Computed values

Crystal  Case  Theory  Length of the As-C bond before it breaks [Å]
otherwise clean GaAs(111)B-2×2  reaction C2H5* → C2H5(g) (desorption of a radical) at a surface As adatom, a neighbouring As bears nothing, 1.66 nm² cell  r²SCAN+rVV10  2.01